gaseous Ir(dmae), name: (2-dimethylaminoethoxo)iridium by r2SCAN-D4//ωB97X-D3(BJ) -> singlet–triplet electronic energy gap (ET − ES) 0.23 eV
gaseous MoO(acac)⁻, singlet, anion of: (acetylacetonato)oxomolybdenum by B2GP-PLYP-D3(BJ)//ωB97X-D3(BJ) (remark: the triplet is spin-contaminated, so the true gap may differ much) -> singlet–triplet electronic energy gap (ET − ES) 0.12 eV
gaseous HfMeF, name: fluoro(methyl)hafnium by B2GP-PLYP-D3(BJ)//ωB97X-D3(BJ) (remark: the spin-orbit correction may lower a closed shell slightly too much) -> singlet–triplet electronic energy gap (ET − ES) 0.52 eV
gaseous Pd(O2CH)⁻, singlet, rearranged, anion of: (formato)palladium by ωB97M-V//ωB97X-D3(BJ) -> singlet–triplet electronic energy gap (ET − ES) 0.63 eV
gaseous HfI⁺, singlet, cation of: hafnium monoiodide by ωB97M-V//ωB97X-D3(BJ) (remark: spin-contaminated) -> singlet–triplet electronic energy gap (ET − ES) 0.31 eV
gaseous PtO(OH)2, name: dihydroxooxoplatinum by r2SCAN-D4//ωB97X-D3(BJ) -> singlet–triplet electronic energy gap (ET − ES) 0.31 eV
gaseous Ru(NH2)3⁺, singlet, cation of: triamidoruthenium by B2GP-PLYP-D3(BJ)//ωB97X-D3(BJ) (remark: a ground state's spin is unsure) -> singlet–triplet electronic energy gap (ET − ES) 0.19 eV
gaseous LaI2⁻, singlet, anion of: lanthanum diiodide by ωB97M-V//ωB97X-D3(BJ) -> singlet–triplet electronic energy gap (ET − ES) 0.36 eV
gaseous Mo(NtBu)(NMe2)2, name: (tert-butylimido)bis(dimethylamido)molybdenum by B2GP-PLYP-D3(BJ)//ωB97X-D3(BJ) (remark: a ground state's spin is unsure) -> singlet–triplet electronic energy gap (ET − ES) 0.35 eV
gaseous WF3(NH2), name: amidotrifluorotungsten by PBE0-D3(BJ)//ωB97X-D3(BJ) -> singlet–triplet electronic energy gap (ET − ES) 0.11 eV
gaseous Ir(C2H4)2⁺, singlet, cation of: bis(ethylene)iridium by r2SCAN-D4//ωB97X-D3(BJ) (remark: a ground state's spin is unsure; the ion may have a lower form) -> singlet–triplet electronic energy gap (ET − ES) 0.32 eV
gaseous AsBr2⁻, singlet, anion of: arsenic dibromide by ωB97M-V//ωB97X-D3(BJ) (remark: a ground state's spin is unsure) -> singlet–triplet electronic energy gap (ET − ES) 0.09 eV
gaseous AuBr3, name: gold tribromide by B2GP-PLYP-D3(BJ)//ωB97X-D3(BJ) -> singlet–triplet electronic energy gap (ET − ES) 0.63 eV
gaseous Rh(NMe2)2⁺, singlet, cation of: bis(dimethylamido)rhodium by r2SCAN-D4//ωB97X-D3(BJ) (remark: a ground state's spin is unsure) -> singlet–triplet electronic energy gap (ET − ES) 0.02 eV, ΔEel (quintet − singlet) 0.41 eV
gaseous HfCp2Br⁻, singlet, anion of: bromobis(cyclopentadienyl)hafnium by r2SCAN-D4//ωB97X-D3(BJ) -> singlet–triplet electronic energy gap (ET − ES) 0.08 eV
gaseous Rh(cod)⁻, singlet, anion of: (1,5-cyclooctadiene)rhodium by PBE0-D3(BJ)//ωB97X-D3(BJ) (remark: a ground state's spin is unsure) -> singlet–triplet electronic energy gap (ET − ES) -0.18 eV
gaseous IrF3(OH)⁺, singlet, cation of: trifluoro(hydroxo)iridium by ωB97M-V//ωB97X-D3(BJ) (remark: a ground state's spin is unsure) -> singlet–triplet electronic energy gap (ET − ES) 0.19 eV, ΔEel (quintet − singlet) 0.42 eV
gaseous ZrF2Cl⁻, singlet, anion of: chlorodifluorozirconium by B2GP-PLYP-D3(BJ)//ωB97X-D3(BJ) -> singlet–triplet electronic energy gap (ET − ES) 0.43 eV
gaseous Rh(C4H6)⁻, singlet, anion of: (butadiene)rhodium by B2GP-PLYP-D3(BJ)//ωB97X-D3(BJ) (remark: a ground state's spin is unsure) -> singlet–triplet electronic energy gap (ET − ES) 0.43 eV
gaseous RuCl3(NH2), name: amidotrichlororuthenium by B2GP-PLYP-D3(BJ)//ωB97X-D3(BJ) -> singlet–triplet electronic energy gap (ET − ES) 0.31 eV
gaseous Fe(CO)(NO)⁻, singlet, anion of: carbonyl(nitrosyl)iron by r2SCAN-D4//ωB97X-D3(BJ) (remark: the triplet is spin-contaminated, so the true gap may differ much) -> singlet–triplet electronic energy gap (ET − ES) 0.17 eV
gaseous HfCpMe, name: (cyclopentadienyl)(methyl)hafnium by r2SCAN-D4//ωB97X-D3(BJ) -> singlet–triplet electronic energy gap (ET − ES) -0.01 eV
gaseous Ti(NMe2)(OH)2⁻, singlet, anion of: (dimethylamido)dihydroxotitanium by B2GP-PLYP-D3(BJ)//ωB97X-D3(BJ) (remark: a ground state's spin is unsure) -> singlet–triplet electronic energy gap (ET − ES) 0.19 eV
gaseous HfI(NMe2), name: (dimethylamido)iodohafnium by ωB97M-V//ωB97X-D3(BJ) -> singlet–triplet electronic energy gap (ET − ES) 0.58 eV
gaseous Ir(OH)2⁺, singlet, cation of: dihydroxoiridium by r2SCAN-D4//ωB97X-D3(BJ) -> singlet–triplet electronic energy gap (ET − ES) 0.28 eV, ΔEel (quintet − singlet) 0.52 eV
gaseous HfMeCl, name: chloro(methyl)hafnium by ωB97M-V//ωB97X-D3(BJ) -> singlet–triplet electronic energy gap (ET − ES) 0.53 eV
gaseous RhCp(C2H4), name: (cyclopentadienyl)(ethylene)rhodium by ωB97M-V//ωB97X-D3(BJ) -> singlet–triplet electronic energy gap (ET − ES) 0.34 eV
gaseous WSF3⁻, singlet, anion of: trifluorosulfidotungsten by ωB97M-V//ωB97X-D3(BJ) -> singlet–triplet electronic energy gap (ET − ES) 0.24 eV
gaseous Nb(NtBu)F2⁻, singlet, anion of: (tert-butylimido)difluoroniobium by PBE0-D3(BJ)//ωB97X-D3(BJ) -> singlet–triplet electronic energy gap (ET − ES) 0.14 eV
gaseous La(NH2)2⁻, singlet, anion of: diamidolanthanum by B2GP-PLYP-D3(BJ)//ωB97X-D3(BJ) -> singlet–triplet electronic energy gap (ET − ES) 0.54 eV
gaseous Nb(OH)3, name: trihydroxoniobium by B2GP-PLYP-D3(BJ)//ωB97X-D3(BJ) (remark: a ground state's spin is unsure) -> singlet–triplet electronic energy gap (ET − ES) 0.09 eV
gaseous IrO2Cl, name: chlorodioxoiridium by r2SCAN-D4//ωB97X-D3(BJ) -> singlet–triplet electronic energy gap (ET − ES) 0.40 eV